DFT results

Mg1 Pb1 S1 Se1 (No. 25) was studied in PET-OMat-S (machine-learned potential), where its ΔEf equals -0.81 eV atom⁻¹.
Ta3VO10 (Pm) was studied in DFT (PBE), where its ΔEf equals -2.66 eV atom⁻¹.
Co3 Cu4 O8 Sb1 (No. 166) was studied in PBE+U, where its ΔEf equals -1.23 eV atom⁻¹.
Within DFT (PBE), Hf1 O4 V1 (No. 26) (remark: doubtful: it includes the strain energy of another functional's geometry) is found to have a ΔEf of -2.88 eV atom⁻¹.
GeSb2Te4 (GST124) (No. 166) was studied in DFT (r2SCAN), where its ΔEf equals 0.04 eV atom⁻¹. Experiment gives it a formation enthalpy of -79.14 kJ/mol, or -0.1172 eV/atom (layered tetradymite-like, 298 K, silver-saturated, extrapolated from 455-505 K, EMF of galvanic cells).
Within PET-OMat-S (machine-learned potential), Mn1 Os1 V1 Zr1 (No. 216) is found to have a ΔEf of -0.24 eV atom⁻¹.
quaternary Heusler VMnCoAl (F-43m) was studied in SevenNet-0 (machine-learned potential), where its ΔEf equals -0.39 eV atom⁻¹.
Within DFT (LDA), Al1 N3 Sc2 (No. 123) (remark: doubtful: it includes the strain energy of another functional's geometry) is found to have a ΔEf of -1.96 eV atom⁻¹.